Calculated properties

ScHf2TiP4 in #10 was studied in DFT-r2SCAN, where its band centre from the Fermi level (filled shells, P 3p) equals -4.07 eV.

SrNiPuS3 in #63 was studied in DFT-r2SCAN, where its band centre from the Fermi level (filled shells, S 3p) equals -3.90 eV.

Tl3MnSn2Te6 in #12 was studied in r²SCAN+rVV10, where its band centre from the Fermi level (filled shells, Sn 5s) equals -6.74 eV, its electrons per atom (filled shells, Sn 5p) equals 2.1, its electrons per atom (filled shells, Te 5s) equals 1.8, its band centre from the Fermi level (filled shells, Te 5s) equals -11.17 eV, its electrons per atom (filled shells, Te 5p) equals 4.3 and its band centre from the Fermi level (filled shells, Te 5p) equals -2.60 eV.

Y4GeAsS2 in #10 was studied in DFT-r2SCAN, where its band centre from the Fermi level (filled shells, As 4s) equals -11.25 eV, its electrons per atom (filled shells, As 4p) equals 3.9, its band centre from the Fermi level (filled shells, As 4p) equals -3.11 eV, its electrons per atom (filled shells, S 3p) equals 4.7 and its band centre from the Fermi level (filled shells, S 3p) equals -5.01 eV.

Ba2SrIn2Sb4 in #12 was studied in r²SCAN+rVV10, where its band centre from the Fermi level (filled shells, Sb 5s) equals -8.98 eV, its electrons per atom (filled shells, Sb 5p) equals 4.2 and its band centre from the Fermi level (filled shells, Sb 5p) equals -2.15 eV.

Within DFT-r2SCAN, Sc6C2SeS3 in #12 is found to have a band centre from the Fermi level (filled shells, S 3p) of -4.79 eV.

Cu3InTe4 in #115 was studied in r²SCAN+rVV10, where its band centre from the Fermi level (filled shells, Te 5s) equals -11.40 eV, its electrons per atom (filled shells, Te 5p) equals 4.5 and its band centre from the Fermi level (filled shells, Te 5p) equals -2.94 eV.

Within r²SCAN+rVV10, La5Te4S in #139 is found to have a band centre from the Fermi level (filled shells, Te 5p) of -3.94 eV, an electrons per atom (filled shells, S 3p) of 4.6 and a band centre from the Fermi level (filled shells, S 3p) of -4.52 eV.